DFT results

Tb11Ni4In9 intermetallic (Cmmm), (120) facet, no spin; DFT-r2SCAN; surface energy: 1.19 J m-2
strontium calcium titanium oxide (Sr3CaTi4O12) (C2); DFT-HSE06; calculated band gap with SOC: 3.61 eV
Sr7NiRh8Te8O48 (P1); DFT-r2SCAN; bulk modulus B_0: 84 GPa
GdNi12B6 (R-3m); DFT-r2SCAN; V/N: 9.9 Å³ per atom
B2 ScCd; DFT-r2SCAN; E_f: -0.33 eV per atom
tritin tetroxide (P21/c), Sb-for-Sn substitution; the study of a defect (r2SCAN+rVV10, against HSE06's band edges); mid-gap defect formation energy in the most favourable chemical-potential limit: 0.70 eV
calcium europium oxide (Ca3EuO4) (P4/mmm), (110) facet; r2SCAN+rVV10; work function Φ: 2.39 eV
LaCoN3 (C2/m); r2SCANh; calculated E_g (direct): 1.57 eV; calculated band gap with SOC: 1.43 eV; density ρ: 5.09 g cm⁻³; energy above the convex hull of competing phases: 100 meV/atom
Dy5Ni2Sb (I4/mcm); r2SCAN+rVV10 (remark: 4f moments left out); magnetization M: 0.00 μB/atom
Sr2MgCu2 intermetallic (Immm), (001) facet; r2SCAN+rVV10; surface energy: 0.68 J m-2
sodium erbium titanium oxide (NaErTi2O6) (Pmc21); DFT-r2SCAN; E_f: -3.37 eV per atom
Mg2TeSe (I-42d), (101) surface; r2SCAN+rVV10; surface energy: 0.64 J m-2